Computed values

crystal	case	functional	remark	+4/+3 trap level above the valence band edge of amorphous InGa3Zn2O8 [eV]
N replacing O near the interface of an amorphous HfO2 layer on amorphous InGa3Zn2O8	at a depth of 0.6 Å in amorphous InGa3Zn2O8 from interface 1	r²SCAN	one site in one model; a metastable level in HSE06; the glass itself may hold the carrier; includes a wider rearrangement of the stack; the same calculation in HSE06 missed its lab check	1.14